DFT results

According to DFT (r2SCAN), Ti$_{5}$Ge$_{3}$ (space group P-31m) has a lattice constant a of 7.549 Å and a lattice constant c of 5.195 Å.
At the r2SCAN+D3(BJ) level, the $\mathrm{P_{As}}$ defect (site 1 of 3) in ScAs$_{3}$S$_{6}$ (space group P2$_{1}$/m) (1 in 12) shows a lattice constant a of 10.94 Å, a lattice constant b of 3.515 Å, a lattice constant c of 11.38 Å, a mean distance from the doped site to its 3 nearest neighbours of 2.181 Å and a change in volume per atom of 0.326 %.
At the hybrid DFT (HSE06) level, the $\mathrm{S_{Te}}$ defect (next to 3 Ga) in InGa$_{3}$Se$_{4}$Te$_{2}$ (space group Cm) (16.7% S) shows a lattice constant a of 13.25 Å, a lattice constant b of 4.020 Å, a lattice constant c of 11.87 Å, a mean distance from the doped site to its 3 nearest neighbours of 2.360 Å and a change in volume per atom of -2.074 %.
According to r2SCAN+rVV10, W$_{2}$TiMoTe$_{8}$ (space group Pmm2) has a lattice constant a of 3.574 Å, a lattice constant b of 14.03 Å and a lattice constant c of 6.232 Å.
According to DFT (r2SCAN), the $\mathrm{Zr_{Lu}}$ defect (site 2 of 3) in lutetium sesquitelluride (space group R-3) (1 in 12) has a lattice constant a of 7.394 Å, a lattice constant c of 21.24 Å, a mean distance from the doped site to its 6 nearest neighbours of 2.963 Å and a change in volume per atom of -1.234 %.
At the DFT (r2SCAN) level, CaPt$_{3}$Si (space group I4mm) shows a lattice constant a of 4.051 Å, a lattice constant c of 10.84 Å, a density of 12.21 g/cm³, a mean distance to the nearest neighbour of 2.447 Å and a shortest distance between two atoms of 2.249 Å.
At the DFT (r2SCAN) level, the $\mathrm{N_{C}}$ defect (next to 2 Hf and 4 Zr) in Hf$_{5}$Zr$_{2}$C$_{7}$ (space group I4/mmm) (7.14% N) shows a lattice constant a of 3.289 Å, a lattice constant c of 32.59 Å, a mean distance from the doped site to its 6 nearest neighbours of 2.335 Å and a change in volume per atom of -0.543 %.
According to r2SCAN+D3(BJ), the $\mathrm{Hg_{Ga}}$ defect (site 3 of 5) in In$_{3}$Ga$_{5}$TeSe$_{7}$ (space group P3m1) (1 in 15) has a lattice constant a of 3.872 Å, a lattice constant c of 33.34 Å, a mean distance from the doped site to its 4 nearest neighbours of 2.699 Å and a change in volume per atom of -0.103 %.
According to DFT (r2SCAN), Rh substituting for Nb in D022 NbAl3 (space group I4/mmm) (1 in 9) has a lattice constant a of 3.838 Å, a lattice constant c of 8.497 Å, a mean distance from the doped site to its 12 nearest neighbours of 2.791 Å and a change in volume per atom of -0.761 %.
According to DFT (r2SCAN), Hf substituting for Zr in ZrHg (space group P4/mmm) (1 in 16) has a lattice constant a of 3.152 Å, a lattice constant c of 4.257 Å, a mean distance from the doped site to its 12 nearest neighbours of 3.097 Å and a change in volume per atom of -0.171 %.
According to DFT (r2SCAN), In substituting for Ge (site 1 of 6) in SnGe3Si (space group Cm) (1 in 18) has a lattice constant a of 13.65 Å, a lattice constant b of 4.116 Å, a lattice constant c of 10.10 Å, a mean distance from the doped site to its 4 nearest neighbours of 2.657 Å and a change in volume per atom of 1.547 %.
According to DFT (r2SCAN), Nb$_{3}$WC$_{4}$ (space group R-3m) has a lattice constant a of 3.148 Å, a lattice constant c of 30.81 Å, a density of 9.622 g/cm³, a mean distance to the nearest neighbour of 2.213 Å and a shortest distance between two atoms of 2.189 Å.